We ran DFT-HSE06 on scandium on the aluminum site paired with hafnium on the aluminum site in wurtzite AlN (charge 0, spin 1/2, about C1 symmetry, nucleus: Sc with 4 N at 2.05 to 2.11 Å, part of the defect and with the most spin) (remark: transition-metal guests' couplings missed their lab check; the orbital term is left out, and may be large) and found that its isotropic ⁴⁵Sc hyperfine coupling constant A_iso is 23.2 MHz and its axial ⁴⁵Sc HFC parameter b (A_∥ = A_iso + 2b) is 31.0 MHz.